We ran PET-MAD-S 1.6 (machine-learned potential) on Al₂NP (space group P3m1) (under biaxial strain of +1% in the (0001) plane) and found that its energy relative to the unstrained structure is 2.064 meV/atom and its average in-plane stress (tensile positive) is 2.163 GPa.
We ran PBE+U on CoMnNiO₄ (space group Imma) and found that its maximum local spin moment is 3.210 μB.
When a sheet of CdMgCl4 (+3.2% biaxial strain in its plane) is calculated with RPBE, the theoretical band gap is 4.03 eV.
We ran PBEsol on Sc₄Te₃ (space group R-3m) (remark: doubtful: the result may have an error that comes from the set-up or the analysis) and found that its average Sc-site bond length (first coordination sphere) is 2.886 angstrom.
We ran PW91 on cubic strontium fluoride and found that its mean clamped-ion dielectric constant is 2.215, its orientationally averaged refractive index in the long-wavelength limit is 1.488 and its birefringence (ne − no) is 0.000. Measurements on SrF2 (Fm-3m) find an electronic permittivity of 2.08 (fluorite) and a refractive index of 1.442 (at 589 nm, 298 K).
We ran HSE06@PBE on O₅SnW (space group Pc) and found that its theoretical band gap is 2.53 eV.
When BaLaLi₄ (space group F-43m) is calculated with PBE, the electronic density of states near the Fermi level (within about 0.2 eV) is 1.138 states/eV per atom.
We ran PBEsol on BaSb₂ (space group P2₁/m) (uniaxial strain ∥ [001]: +2.4%) and found that its theoretical band gap is 0.00 eV.